Simulation summary

[PBEsol] tetragonal K2WBr5Cl [I4mm] (remark: doubtful: it includes the strain energy of another functional's geometry): mixing energy relative to K2WCl6 and K2WBr6 in the Fm-3m structure = 2.303 meV atom⁻¹